Simulation summary

(101̄0) wurtzite CdTe surface (P6₃mc), 8.1 Å film / PBE / valence band maximum below the vacuum level: 5.3 eV; vs lab value: CdTe (F-43m): ionisation energy = 5.8 eV
(110) NaCl-type BaO surface, 11.9 Å film / PBEsol / valence band maximum below the vacuum level: 2.8 eV; vs lab value: BaO (Fm-3m): ionisation energy = 5 eV (photoemission threshold)
Be₂IP (R3m), isolated sheet, 1 layer / HSE06 (remark: doubtful) / valence band maximum below the vacuum level: 5.7 eV
MoSeTe (P6₃mc), isolated sheet, 2 layers / LDA (remark: doubtful) / valence band maximum below the vacuum level: 4.5 eV
(112̄0) Hg₂SSe surface (P3m1), 6.4 Å film / PBEsol / valence band maximum below the vacuum level: 5.7 eV
orthorhombic tridymite (O₂Si) (C222₁), (110) slab, 4.4 Å film / LDA / valence band maximum below the vacuum level: 8.7 eV; vs lab value: O2Si (amorphous): ionisation energy = 9.4 eV
(110) O₂PbSn surface (Imma), 5.9 Å film / PBE / valence band maximum below the vacuum level: 4.4 eV
(100) HfO₆Sr₂Ti surface (I4/m), 8.4 Å film / PBE+U / valence band maximum below the vacuum level: 5.9 eV